{"compound": "CdZn2Mg3Cl6", "space_group": "C2/m", "method": "DFT (LDA)", "remark": "doubtful: it includes the strain energy of another functional's geometry", "energy relative to the composition-weighted average of MgCdCl2 and MgZnCl2 in their R-3m forms [meV/atom]": -11.06}